DFT results

* CdZnBe2Te4 (space group Pc): hybrid DFT (HSE06) calculated smallest valence-to-conduction band gap at the same k-point 2.746 eV
* Na4K3RbS4 (space group I4mm), +5.4% shear deformation between [100] and [001]: hybrid DFT (HSE06) calculated smallest valence-to-conduction band gap at the same k-point 3.516 eV